Simulation summary

Within DFT-PBEsol, a Mg5 Pd4 Sn1(110) slab (P4/mmm) (t_film = 4.4 Å) is found to have a density of states within about 0.2 eV of the Fermi level of 0.361 states/eV per atom.
The (100) surface of KHI2 (I4/mcm) (11.8 Å film) was studied in LAK, where its electron affinity equals 1.93 eV.
an Ag4 Lu1(100) slab (I4/m) (t_film = 9.9 Å) was studied in DFT-r2SCAN, where its density of states within about 0.2 eV of the Fermi level equals 0.445 states/eV per atom.
Within DFT-HSE06, Al1 Au1 Se2 (I-42d) is found to have a density of 6.550 g/cm³, a mean distance to the nearest neighbour of 2.457 Å, a lattice constant a of 5.887 Å, a lattice constant c of 11.17 Å and a mean distance from Au to its 4 nearest neighbours of 2.619 Å.
HfTiNbPd (P4mm) was studied in DFT-PBEsol, where its formation energy equals -0.34 eV per atom.
Within r²SCAN+rVV10+SOC, the (10-11) surface of HfV6Sn6 (P6/mmm) (12.4 Å film) is found to have a work function of 4.47 eV.
Ge2 Hf1 (Cmcm) was studied in HLE17, where its density of states within about 0.2 eV of the Fermi level equals 0.277 states/eV per atom.
a Br4 Ca1 Rb2(010) slab (C2/m) (t_film = 10.8 Å) was studied in DFT-r2SCAN, where its computed smallest direct gap equals 4.345 eV.
Within SevenNet-0 (machine-learned potential), the (100) surface of TaCo2Ni (I-4m2) (5.4 Å film) is found to have a surface energy of 2.25 J/m².
Sb(Ge) in Ge2 Ir1 (Fm-3m) (substitution level 1/16) was studied in rev-vdW-DF2 (remark: doubtful: it includes the strain energy of another functional's geometry), where its substitution energy equals 0.27 eV.
Ni5Co5Cu (Cm) was studied in DFT-HSE06, where its computed band gap equals 0.00 eV.
Within DFT-HSE06, an Ag2 Al2 Sr1(100) slab (I4/mmm) (t_film = 4.3 Å) (remark: doubtful: it includes the strain energy of another functional's geometry) is found to have a surface energy of 0.88 J/m².
a Ga6 Hf1 Ti5(001) slab (Immm) (t_film = 11.9 Å) was studied in DFT-r2SCAN, where its density of states within about 0.2 eV of the Fermi level equals 0.749 states/eV per atom.
Within DFT-HSE06, Ba(Sr) (9-fold site) in BaSi2-type SrGe2 (substitution level 1/8) (remark: doubtful: it includes the strain energy of another functional's geometry) is found to have a substitution energy of -0.01 eV.
a Eu1 Ge2 Rh2(100) slab (I4/mmm) (t_film = 4.1 Å) was studied in DFT-HSE06 (remark: doubtful: it includes the strain energy of another functional's geometry), where its surface energy equals 1.44 J/m².
Within BEEF-vdW, Co2 Ni1 Pt6 (Fmmm) is found to have a computed band gap of 0.00 eV.